{"formula": "niobium manganese phosphide (NbMn₂P₁₂)", "sg": "C2/c", "case": "(101̄) slab", "xc": "RPBE", "ΔE_N (RPBE) [eV]": 0.81}
{"formula": "tungsten iron phosphide (WFe₁₅P₆₄)", "sg": "P1", "xc": "r2SCAN meta-GGA", "ρ [g/cm^3]": 4.37, "energy above the convex hull of competing phases [meV per atom]": 55, "atomization energy per atom [eV/atom]": 3.98}
{"formula": "ZrNbO4F", "sg": "Cc", "case": "(111) surface", "xc": "r2SCAN meta-GGA", "surface energy [J m⁻²]": 0.84}
{"formula": "chalcopyrite MgSiP2", "sg": "I-42d", "case": "(110) surface, sites: 1", "xc": "the study of adsorption in the RPA (on RPBE's orbitals and r2SCAN's structures)", "CO adsorption energy (RPA) [eV]": -0.43}